Computed values

Crystal, Case, Functional, Remark, Double acceptor level (2-/-) above Ev [eV], Double acceptor level (2-/-) below Ec [eV]
GaN, "missing gallium atom (v_Ga), M_tot = 2 μ_B at q = -1, M_tot = 1 μ_B at q = -2", r2SCAN, this method missed its lab check, 1.36, 1.00